Simulation summary

When the surface reaction Zn(C2H5)2_ads → Zn(C2H5)_ads + C2H5_ads over Mo(110) is calculated with RPBE//rev-vdW-DF2 (remark: the saddle has no imaginary mode on a rigid slab; it probably has a faster way to split; the top lies below the separated reactants or products), the activation energy (E_a) relative to the adsorbed reactant state is -0.08 eV and the transition-state energy relative to the gas-phase reactant is -0.53 eV.